Simulation summary

Li2AlGaSe4 [I-4] by LDA (remark: doubtful: it includes the strain energy of another functional's geometry) → formation energy from the elements -1.01 eV per atom
tetragonal Sc₄BiSe₃ [I4/mmm, no. 139] by r2SCAN+D3(BJ)+SOC → formation energy from the elements -1.56 eV per atom
tetragonal PtNi₆Cu [P4/mmm, no. 123] by HSE06 → formation energy from the elements -0.12 eV per atom
trigonal Si₃NbHf₂N₆ [P3m1, no. 156] by MACE-MPA-0 (machine-learned potential) → formation energy from the elements -0.72 eV per atom